## interstitially dissolved O at the 61.9° Σ17 asymmetric boundary between (1 -5 5) and (-7 -1 1) grain faces in bcc Mo, site ranked 26 of 60 from the most stable by a learned potential, 0.71 solute atoms per nm²
LAK + Landauer transport results
remark: the same calculation in r2SCAN missed its lab check on pure metals' clean boundaries
specific resistance added to the clean boundary's: 0.075 fΩ m²
specific resistance: 1.10 fΩ m²
mean electron reflection probability (incident from the (1 -5 5) grain): 54.9 %
mean electron reflection probability (incident from the (-7 -1 1) grain): 57.4 %
Landauer conductance per area: 0.5105 ×10¹⁵ S/m²

## F at the Σ11 (113)[1-10] STGB in fcc Ir, substituting for Ir, 2.72 solute atoms per nm²
LAK + Landauer transport results
remark: the same calculation in r2SCAN missed its lab check on pure metals' clean boundaries
specific resistance added to the clean boundary's: 0.199 fΩ m²
specific resistance: 0.499 fΩ m²
mean electron reflection probability: 50.0 %
Landauer conductance per area: 1.002 ×10¹⁵ S/m²

## interstitially O-doped Σ9 (221)[1-10] STGB in NiAl (structure type CsCl), 4.06 solute atoms per nm²
PBEsol + Landauer transport results
remark: the same calculation in r2SCAN missed its lab check on pure metals' clean boundaries; a lower structure may exist; may not be converged
specific resistance added to the clean boundary's: 0 fΩ m²
specific resistance: 1.06 fΩ m²
mean electron reflection probability: 52.9 %
Landauer conductance per area: 0.5003 ×10¹⁵ S/m²

## Cl-doped Σ5 (210)[001] symmetric tilt grain boundary in fcc Cu, substituting for Cu, 1.17 solute atoms per nm²
r2SCAN + Landauer transport results
remark: this method missed its lab check on pure metals' clean boundaries; may not be converged
specific resistance added to the clean boundary's: 0.176 fΩ m²
specific resistance: 0.317 fΩ m²
mean electron reflection probability: 26.8 %
Landauer conductance per area: 0.8470 ×10¹⁵ S/m²